DFT results

compound	space group	system	functional	remark	result
h-boron nitride	-	Al–vacancy complex (Al_B–Va_N), at the measured lattice, charge +1, atom: Al with 3 N at 1.77 to 2.14 Å, part of the defect	HSE06 ΔSCF on r2SCAN geometries	such values missed their lab check, which had only other elements	core-level Al 2p binding-energy shift (relative to Al on B's site at charge 0) 1.92 eV
sapphire (aluminum oxide)	-	F–Hf complex (F_O–Hf_Al), charge -2, atom: Al with 1 F at 1.82 Å and 5 O at 1.96 to 2.10 Å, 1.8 Å from the defect	HSE06 ΔSCF on r2SCAN geometries	such values missed their lab check, which had only other elements	core-level Al 2p binding-energy shift (relative to the perfect crystal) -1.85 eV
a-Al₂O₃-coated a-SiO₂	-	Al atom (bonded to 4 O at 1.71 to 1.83 Å; 3.0 Å from the defect's centre; 5.4 Å into the amorphous Al2O3 from the interface) at an O vacancy (charge 0; 5.2 Å into the amorphous Al2O3 from the interface) in a stack	PBEsol ΔSCF on HSE06 geometries	atoms' shifts narrowly missed their lab check; one small model of the interface; the frozen core made Al's shifts 12% off in test molecules	core-level Al 2p binding-energy shift (relative to the mean line inside the amorphous Al2O3 without the defect) 0.29 eV; initial-state part of the Al 2p shift (relative to the mean line inside the amorphous Al2O3 without the defect) 0.40 eV; final-state (screening) part of the Al 2p shift (relative to the mean line inside the amorphous Al2O3 without the defect) -0.11 eV
wurtzite AlN	P63mc	C on N's site next to Li on Al's site, charge -1, atom: Al with 3 N at 1.87 to 1.93 Å and 1 C at 1.93 Å, 1.9 Å from the defect	HSE06 ΔSCF on r2SCAN geometries	such values missed their lab check, which had only other elements	core-level Al 2p binding-energy shift (relative to the perfect crystal) -0.73 eV
amorphous Al2O3 on amorphous InGaZnO4	-	Al atom (bonded to 4 O at 1.75 to 1.82 Å; 1.3 Å from the defect's centre; 0.1 Å into the amorphous InGaZnO4 from the interface) at an O vacancy with added 2 Cl (charge 0; 0.9 Å into the amorphous InGaZnO4 from the interface) in a stack	r2SCAN ΔSCF on HSE06 geometries	atoms' shifts narrowly missed their lab check; one small model of the interface; includes a wider rearrangement of the stack; the frozen core made Al's shifts 12% off in test molecules; the band offset between the layers probably has the wrong sign	core-level Al 2p binding-energy shift (relative to the mean line inside the amorphous Al2O3 without the defect) -0.12 eV